First-principles data

At the DFT (PBEsol) level, Hf2W3N5 in R-3m shows a volume of 10.6 Å³ per atom.